Computed values

amorphous Al2O3 surface with OH at an areal density of 7.2 nm⁻², C atom (in a molecule with no bond to the surface; bonded to 2 F and 2 C; one of 4 alike) of intact adsorbed octafluorocyclobutane, coverage 0.90 per nm² by HSE06 ΔSCF on r2SCAN+rVV10 geometries (remark: its lab check passed, but had no case like this; one small patch, and a learned potential made the glass; the surface is metastable, as it has a lower form; a bond of the surface opens) -> C 1s core ionization energy (relative to the vacuum level of the surface with no adsorbate, calibrated using one experimental peak) 296.46 eV
V_O near the Si2N2O/Si(001) interface, 0.3 Å into the amorphous Si2N2O from interface 1, at a site bonded to 2 Si by hybrid DFT (HSE06) (remark: one site in one model) -> total spin magnetization in charge state +2 0.00 Bohr magnetons, d_min(Si–Si) across the vacancy, q = +2 2.87 Å
CCHCHCHC on Ru/Si-terminated RuSi(110) (CsCl type) with 14.4 Si/nm² precoverage, 0.97 nm² cell by rev-vdW-DF2 (remark: the surface itself rearranges) -> shortest adsorbate-to-substrate C–Si bond distance 1.84 Å, longest C-C bond length in the adsorbate 1.47 Å, maximum C-H bond length within the adsorbate 1.10 Å
CdF2(111), reaction Cd* + 2 F* + NH3(g) → Cd vacancy + CdF2(NH3)(g) at a top Cd atom (originally bonded to 7 F), 1.50 nm² cell by RPBE//r2SCAN+rVV10 (remark: not checked against measurements) -> net reaction energy per atom removed 1.87 eV
amorphous InGaZnO4 quenched at 270 K/ps, O atom (of a hydroxyl; neighbours In at 2.10 Å (which has 5 O), Zn at 2.14 Å (4 O), Zn at 2.23 Å (4 O); H at 0.975 Å; 0.97 Å from the defect) at interstitial H (charge +1; as a hydroxyl; nearest metals Zn at 2.3 Å, Zn at 2.6 Å, In at 2.7 Å, Ga at 2.7 Å and Zn at 2.7 Å) by DFT (r2SCAN) (remark: not checked against measurements; a learned potential made the glass; without the cell's charged background, about 0.2 eV higher per unit of positive charge; with the core hole its sign may differ) -> O 1s BE shift (initial state only) vs. mean O BE of the defect-free film 0.89 eV, initial-state O 1s core-level shift (CLS) from the same atom's binding energy in the pristine structure 1.04 eV
HCO(ads) → CO(ads) + H(ads) on RuAl(110) with mixed Al/Ru termination by optB88-vdW//rev-vdW-DF2 (remark: not checked against measurements) -> surface reaction energy ΔE, each adsorbate in its own cell -0.86 eV
NiSi (space group Pnma, orthorhombic), Br at a vacancy trap on the Si sublattice by RPBE on rescaled r2SCAN geometries (remark: not checked against measurements; the small cell strains the interstitial, raising its energy) -> log₁₀(N_vac/N_host) for a trapped Br fraction of 0.5 at T = 100 °C -47.5, log₁₀(N_vac/N_host) for a trapped Br fraction of 0.5 at T = 400 °C -26.4, log₁₀(N_vac/N_host) for a trapped Br fraction of 0.5 at T = 800 °C -16.6
α-cristobalite SiO2(101) with 4.9 Si-CH3 per nm², etch step (*O)3Si(CH3) + HF(g) + H2O(g) → (*O)3SiF + CH4(g) + H2O(g) (HF replacing CH3, with H2O as the proton's relay), 1.63 nm² cell by r2SCAN+rVV10 -> Si-F distance at the transition state (a bond that the reaction forms) 1.75 Å, O-H distance at the transition state (a bond that the reaction forms) 0.99 Å, C-H distance at the transition state (a bond that the reaction forms) 1.45 Å, fluorine–hydrogen separation in the transition state for the bond that breaks 1.76 Å, oxygen–hydrogen separation in the transition state for the bond that breaks 1.19 Å, silicon–carbon separation in the transition state for the bond that breaks 2.03 Å